Experiment gives Sc2O3 (cubic, Ia-3) a band gap of 6.0 eV. Calculations on A-type scandium(III) oxide with GW (G0W0@PBEsol) yield a calculated band-gap energy of 5.48 eV.
With PET-OMat-S (machine-learned potential), we obtain for strontium magnesium tungstate (I4/m) (-0.8% [001] uniaxial strain) a strain-induced change in total energy of 0.475 meV atom⁻¹ and a σ (uniaxial, tension positive) of -1.469 GPa.
With r²SCAN+rVV10, we obtain for ruthenium(VIII) oxide (C2/c) (remark: doubtful) a hole eff. mass (directional harmonic avg.) of 2.289 m_0.
Calculations on arsenolamprite (arsenic) with LDA (VWN) yield a near-Fermi-level density of states (DOS, window half-width ≈ 0.2 eV) of 0.091 states/eV per atom.